At the rev-vdW-DF2 level, an ordered monolayer of the thiol C11H25NS (R-SH → RS* + H*, R = 11-aminoundecyl, H* on a surface anion) on pristine anatase TiO$_{2}$(101) (surface density 5.17 molecules per nm², 2 in each cell) (remark: not checked against measurements; protons moved, so the layer isn't quite the equation's product) shows an energy of reaction per attached molecule starting from the unfunctionalised substrate and the gas (negative if downhill) of -1.72 eV and a monolayer formation energy per unit area from the uncoated surface and the gas (negative if favourable) of -8.9 eV/nm². At the optB88-vdW on rev-vdW-DF2 geometries level, an ordered monolayer of the phosphonic acid C8H19O3P (R-PO(OH)2 → RPO3H* + H*, R = octyl, H* on a surface anion) on unpassivated (010) face of β-Ga$_{2}$O$_{3}$ (surface density 4.37 molecules per nm², 3 in each cell) (remark: not checked against measurements; the uncoated surface has a lower, rebuilt form; protons moved, so the layer isn't quite the equation's product) shows an energy of reaction per attached molecule starting from the unfunctionalised substrate and the gas (negative if downhill) of -4.21 eV.